Computed values

At the HSE06 ΔSCF on r2SCAN+rVV10 geometries level, a surface Si atom (bonded to 3 Si, and to O of the adsorbate; 0.5 Å below the adsorbate-free surface's top heavy atom; one of 2 alike) beside intact adsorbed Ti(OMe)4 on bare Si(100), with buckled dimers (p(2×2)) (coverage 0.85 per nm²) (remark: its lab check passed, but had no case like this) shows a binding energy E_b of the silicon 2p3/2 level with respect to the vacuum level of the surface without adsorbates (calibrated to one measured line) of 105.13 eV and a XPS chemical shift of Si 2p3/2 from the substrate component of 0.84 eV.
At the r2SCAN ΔSCF on r2SCAN+rVV10 geometries level, a Si atom (in a molecule with no bond to the surface; bonded to C and 3 Cl) of intact adsorbed Si(nPr)Cl3 on a-SiO₂ (4.1 OH/nm²) (coverage 0.69 per nm²) (remark: its lab check passed, but had no case like this; one small patch, and a learned potential made the glass; the surface is metastable, as it has a lower form) shows a binding energy E_b of the silicon 2p3/2 level with respect to the vacuum level of the surface without adsorbates (calibrated to one measured line) of 108.54 eV, a XPS chemical shift of Si 2p3/2 from the substrate component of -0.32 eV, a Si 2p3/2 BE shift from the substrate line (initial-state part only) of 0.19 eV and a core-hole screening contribution to the Si 2p3/2 BE shift relative to the substrate signal of -0.51 eV.